DFT results

compound  space group  method  remark  shear modulus (Hill average) [GPa]  Young's modulus (Hill average) [GPa]  highest zone-centre vibration of the computed cell [cm⁻¹]  largest spin moment on one atom [μB]  Poisson's ratio (Hill average)  longitudinal speed of sound in a polycrystal [km/s]
Au2CrInO4  C2/m  PBEsol  not the ground state  43.83  120.2  655.6  2.557  0.372  4.656